Calculated properties

When Ni on the Pt site (NiPt) in NbPt2 (space group Immm) (1/18 substitution) is calculated with DFT-r2SCAN, the DOS near EF (about ±0.4 eV) is 0.546 states/eV per atom.

We ran DFT-PBEsol on Ir2Co2NiAl5(110) surface (space group P2/m) (10.6 Å slab) and found that its work function is 4.48 eV.

We ran r2SCAN+D3(BJ)-ATM on a neutral La vacancy in La6YS8 (space group I4/mmm) (30-atom cell, from the pure elements) (remark: doubtful) and found that its formation enthalpy is 2.90 eV.

We ran r2SCAN+SOC on HfTiZr8In2 (space group C2/m) and found that its theoretical energy band gap is 0.00 eV.

When a neutral O vacancy (site 2 of 2) in MgMnSe2O8 (space group I-4m2) (36-atom cell) is calculated with DFT-r2SCAN, the total spin moment ms of the cell is 15 μ_B and the highest spin magnetic moment among all atomic sites is 4.573 μ_B.

We ran MS1 on a neutral Zr vacancy defect (VZr) in ZrNb2MoN4 (space group P3m1) (32-atom supercell) and found that its DOS near EF (about ±0.4 eV) is 0.229 states/eV per atom.

When CsHg2GaSe4(010) surface (space group I222) (12.4 Å slab) is calculated with DFT-r2SCAN, the ionization potential is 5.82 eV.

When the (100) surface of La2Rh2In3 (space group C2/m) (9.4 Å film) is calculated with r2SCAN+SOC, the DOS near EF (about ±0.2 eV) is 0.715 states/eV per atom.

When Ru2Rh3Pt4(100) surface (space group C2/m) (5.5 Å slab) is calculated with DFT-r2SCAN, the DOS near EF (about ±0.2 eV) is 1.371 states/eV per atom.

We ran DFT-HSE06 on V4W3Cr(110) surface (space group P4/mmm) (6.4 Å slab) (remark: doubtful: it includes the strain energy of another functional's geometry) and found that its surface energy σ is 3.36 J/m^2.

When a neutral Mg vacancy defect (VMg) (6-fold site) in SrMg5Bi4 (space group P-3m1) (relative to the pure elements, supercell of 40 atoms) is calculated with DFT-PBEsol, the formation enthalpy is 1.42 eV.

We ran DFT-r2SCAN on Se on the S site (SeS) in K2Cd2STe2 (space group C2/m) (1/4 substitution) and found that its energy of substitution is 0.19 eV.

We ran DFT-r2SCAN on ScHfTi2Sb2(100) surface (space group I4mm) (9.9 Å slab) and found that its theoretical energy band gap is 0.00 eV.

We ran DFT-PBEsol on TaPt4 (space group I4/m) and found that its incompressibility is 287 GPa.

We ran DFT-r2SCAN on a neutral Ru vacancy defect (VRu) (site 1 of 5) in Ru5Pt7 (space group Cm) (36-atom supercell) and found that its average outward movement of the atoms coordinating the defect site is -0.030 Å and its maximum host-atom displacement Δr_max is 0.115 Å.

When MgNi4As2(001) surface (space group P4_2/mnm) (9.1 Å slab) is calculated with DFT-r2SCAN, the average nearest-neighbour interatomic distance is 2.352 Å, the vertical distance between the film's topmost and bottommost nuclei is 7.695 Å and the minimum distance between any two atoms is 2.253 Å.